Computed values

PBEsol gives Be3MgSe3Te in Pmm2, No. 25 a formation energy from the elements of -0.74 eV per atom.
RPA@r²SCAN gives ZrLi2Na2O4 in C2/m, No. 12 a formation energy from the elements of -2.53 eV per atom.